formula & case & theory & remark & result \\
\hline
zirconium substituting for aluminum at the (211) twin boundary in θ-CuAl$_{2}$ & one solute atom per 0.74 nm² & RPBE & not checked against measurements & Rice-Wang change in work of separation per solute atom, solute left in its as-cleaved position (negative if embrittling) 1.11 eV \\
nitrogen on the oxygen site near the interface of a-Al$_{2}$O$_{3}$ on a-InGaZnO$_{4}$ & 0.4 Å into the amorphous Al2O3 from interface 2, at a site bonded to 2 Al + 2 In & DFT-HSE06 & one site in one model; includes a wider rearrangement of the stack; this method missed its lab check & disproportionation energy U_eff for 2 D^q → D^(q+1) + D^(q−1), q = +1 -0.04 eV; disproportionation energy U_eff for 2 D^q → D^(q+1) + D^(q−1), q = 0 -0.38 eV \\